When V substituting for Zr in Zr3Zn3N in Fd-3m (1 in 12) is calculated with HSE, the substitutional energy is 1.0 eV.
We ran HSE on Ta at the Mo position in Ti3MoSi4 in #47 (1 in 4) and found that its substitutional energy is -0.3 eV.
When Nb substituting for In in rock-salt InSe in Fm-3m (1 in 16) is calculated with r²SCAN (remark: doubtful), the substitutional energy is 0.0 eV.
We ran r2SCAN+rVV10 on O at the N position (next to 6 Ta) in Ta2NbCN2 in #156 (1 in 8) (remark: doubtful: it includes the strain energy of another functional's geometry) and found that its substitutional energy is -1.7 eV.
When Pb at the In position (6-fold site) in Pd2In3 in #164 (1 in 18) is calculated with GGA-PBEsol, the substitutional energy is 0.8 eV.
We ran AM05 on Sb at the P position in wurtzite InP in #186 (1 in 18) (remark: doubtful: it includes the strain energy of another functional's geometry) and found that its substitutional energy is 0.6 eV.
When Cd at the Zn position (site 3 of 3) in Ti2Zn5Sn in #55 (1 in 20) is calculated with r2SCAN+SOC (remark: doubtful: it includes the strain energy of another functional's geometry), the substitutional energy is 0.5 eV.
When In at the Pd position (site 1 of 5) in NbPd14Zn in #123 (1 in 28) is calculated with HSE, the substitutional energy is -2.1 eV.
We ran GGA-PBEsol on S at the N position in Nb2WCN2 in #187 (1 in 8) and found that its substitutional energy is 2.0 eV.
We ran HSE on Si at the Ga position (8-fold site) in Au8Ga3Sn2 in #12 (1 in 6) and found that its substitutional energy is 0.8 eV.
We ran MACE-MPA-0 (machine-learned potential) on As substituting for Sn (next to 6 Nb and 6 Sn) in Nb3TiC2Sn2 in P3m1 (1 in 8) and found that its substitutional energy is -0.3 eV.
When Sn at the Al position in ScInAlN3 in #10 (1 in 4) is calculated with r2SCAN+rVV10+SOC (remark: doubtful: it includes the strain energy of another functional's geometry), the substitutional energy is 3.7 eV.
We ran PET-OMAD-S (machine-learned potential) on Cd substituting for Al (next to 6 Ag, 7 Al and 1 Y) in YAg5Al7 in C2 (1 in 14) and found that its substitutional energy is 0.1 eV.
We ran MACE-MPA-0 (machine-learned potential) on Ru at the Ir position (4-fold site) in Y2Ir3PdGa4 in #21 (1 in 9) and found that its substitutional energy is 0.7 eV.
When Br at the As position in rock-salt InAs in #225 (1 in 16) is calculated with HSE (remark: doubtful: it includes the strain energy of another functional's geometry), the substitutional energy is -1.7 eV.
We ran optB88-vdW on Sn at the Al position (site 1 of 2) in GaAl4As3Sb2 in #119 (1 in 20) (remark: doubtful: it includes the strain energy of another functional's geometry) and found that its substitutional energy is 1.4 eV.
When In at the Fe position in Rb3FeO3 in #12 (1 in 4) is calculated with r²SCAN, the substitutional energy is 0.5 eV.
We ran r²SCAN on Nb substituting for Ge in chalcopyrite CdGeP2 in I-42d (1 in 8) and found that its substitutional energy is 0.0 eV.
We ran GGA-PBEsol on Ag at the Cu position (site 1 of 2) in SrCu3 in #166 (1 in 24) and found that its substitutional energy is 0.1 eV.
When Ag at the Ti position in γ-TiAl (1 in 16) is calculated with DFT-LDA (remark: doubtful: it includes the strain energy of another functional's geometry), the substitutional energy is 0.9 eV.
We ran r²SCAN on Lu at the Y position in Y3Pt2Au3 in #157 (1 in 9) and found that its substitutional energy is 0.0 eV.
When Nb substituting for Cu in spinel GeCu2O4 in I41/amd (1 in 8) is calculated with r²SCAN, the substitutional energy is -3.6 eV.
We ran GGA-PBEsol on Ag at the Au position in Sc2AuAl3 in #166 (1 in 8) and found that its substitutional energy is 1.0 eV.
We ran GGA-PBEsol on Fe at the Mn position in CrB-type MnB (1 in 12) and found that its substitutional energy is 0.1 eV.